Simulation summary

When the gas-phase reaction SiMe3Et → SiHMe3 + C2H4 is calculated with r²SCAN-D4//PBE0-D3(BJ) (remark: not checked against measurements), the enthalpy change of the reaction at 298 K is 133.3 kJ mol⁻¹.

When the reaction C2H5* + H* → C2H6(g) (recombinative desorption) at an adatom and the nearest rest atom (N-C2H5 and Ga-H) on otherwise H-covered GaN(0001)-(2×2) N-adatom surface (slab model with a 1.05 nm² lateral cell) is calculated with HSE06-D3(BJ)//r²SCAN+rVV10 (remark: not checked against measurements; the reference surface relaxed to a lower form), the reaction energy including product desorption is 2.30 eV, the ΔEr to the adsorbed product state, prior to desorption is 1.82 eV and the desorption energy of the gaseous product is 0.48 eV.

We ran ωB97M-V/SMD//B3LYP-D4 with 12 explicit outer waters on [MoF(OH)3(H2O)2]⁰(aq) (S = 1 state in an octahedral environment) and found that its total intrinsic atomic orbital (IAO) charge on the outer waters is 0.04 e.

When Ti(HF)NF2* dissociation into TiNF2* and HF* on the N/Ti-terminated TiN(100) surface is calculated with rev-vdW-DF2 (remark: freeing the products takes more than this barrier; a reactant or product has no intact minimum), the breaking Ti-F bond distance at the TS is 3.69 angstrom, the transition-state imaginary-mode wavenumber with immobile slab atoms, sign dropped is 30 cm⁻¹, the q_ads(TS), net Bader charge is -0.88 e and the zero-point energy contribution to the forward activation barrier is 0.00 eV.